At the G0W0 from r²SCAN level, rhombohedral gallium vanadium sulfide (Ga<sub>2</sub>V<sub>2</sub>S<sub>5</sub>) (R3m) (start: r²SCAN) shows a G₀W₀(r²SCAN) bandgap of 0.91 eV, a minimum spin-conserving direct band gap (r2SCAN+G0W0) of 1.01 eV, a splitting between majority- and minority-spin conduction band minima in r²SCAN-based G0W0 of 0.00 eV and a spin splitting ΔE<sub>VBM</sub> (G₀W₀/r²SCAN) of 0.00 eV.
According to r²SCAN+U, orthorhombic sodium barium copper oxide (NaBa<sub>2</sub>Cu<sub>2</sub>O<sub>5</sub>) (Immm) has a calculated energy gap of 0.00 eV.